rhombohedral C1 Ge2 Si1 (R3m, #160), aluminum-on-silicon substitution (Al_{Si}), 1 in 7 by DFT-PBE -> electronic density of states near the Fermi level (within about 0.4 eV) 0.167 states/eV per atom
cubic Ba1 O3 Re1 (Pm-3m, #221) by DFT-PBEsol -> electronic density of states near the Fermi level (within about 0.4 eV) 0.570 states/eV per atom
tetragonal Cr1 O6 Sr2 W1 (P4/mmm, #123) by SCAN -> electronic density of states near the Fermi level (within about 0.4 eV) 0.149 states/eV per atom, DOS spin polarization near EF -58.65 %, highest spin moment of any atom 2.662 μ_B
cubic Li3 Mg1 (Fm-3m, #225) by DFT (LDA) -> electronic density of states near the Fermi level (within about 0.4 eV) 0.491 states/eV per atom, Hill-averaged shear modulus GH 7.11 GPa, polycrystalline Young's modulus (Hill) 19.16 GPa, ΔE_mix vs. Im-3m Li and Im-3m Mg -43.56 meV/atom, Poisson's ratio (Hill) 0.348